DFT results

DFT (r2SCAN) gives the molybdenum interstitial in 4H-SiC (net spin moment: 2 μB for charge +2, 1 μB for charge +1) (remark: the spin is unsure; such barriers missed their lab check, and real ones can be far lower) a Marcus capture barrier (hole capture at charge +1) of 0.06 eV.
r2SCAN+rVV10 predicts that one He atom on free-standing monolayer h-BN with a four-atom hole (one N and its three neighbours) whose 6 rim atoms each carry one H (physisorbed) has a net spin moment of 0.00 μB.
DFT (r2SCAN) predicts that the anion-plane coherent twin interface on (111) in TaC in No. 225 (remark: rough) has an expansion normal to the fault of 0.16 Å.
DFT (LDA) gives an antiparallel-stacked SnS$_{2}$ bilayer (interlayer sliding, AbC AcB → AbC BaC) (under 1 GPa of vertical compressive stress, atomic planes lettered upward, capitals mark anions) (remark: not checked against measurements) a 2D elastic constant C11 of one layer of 77.5 N/m and a 2D elastic constant C12 of one layer of 18.6 N/m.